- pristine Ru(0001), reaction Hf(MeCp)2Me(OMe) → Hf(MeCp)2(OMe)* + Me* (Hf(MeCp)2Me(OMe) = methoxo(methyl)bis(methylcyclopentadienyl)hafnium) at a full inhibitor layer of 3-hexyne (bound by hexyne → C6H9* + ½ H2; 3.2 per nm²), 1.57 nm² cell: r²SCAN+rVV10 (remark: an unconfirmed saddle) reacting Hf-C distance at the transition state 2.92 Å, reacting C-Ru distance at the transition state 2.35 Å
- pristine W(110), reaction HfCp2Me2 → Hf(C5H5)2Me* + Me* (HfCp2Me2 = bis(cyclopentadienyl)dimethylhafnium) at a full inhibitor layer of 3-hexyne (bound by hexyne → C6H9* + ½ H2; 3.4 per nm²), 1.48 nm² cell: r²SCAN+rVV10 reacting Hf-C distance at the transition state 3.36 Å, reacting C-W distance at the transition state 3.18 Å